r2SCAN+rVV10 predicts that an As4 Ba4 O3 Zn5(114) slab (I-4m2) has a surface formation energy of 0.84 J m⁻². G0W0@r2SCAN (with r2SCAN's spin-orbit coupling added) gives Ac1 O4 V1 (Pnma) a minimum vertical band gap from one-shot GW with spin-orbit coupling of 6.07 eV and a computed energy difference between the lowest direct and fundamental quasiparticle gaps (G₀W₀ including spin–orbit coupling) of 0.00 eV. r2SCAN+rVV10 gives Ag2 Mg3 Si2 (I-42d) a net magnetization of 0.00 μ_B/atom. r2SCAN meta-GGA predicts that Co4 H1 Sb3 Sn1 Ti4 (Cm) has an average volume per atom of 15.7 Å³ per atom.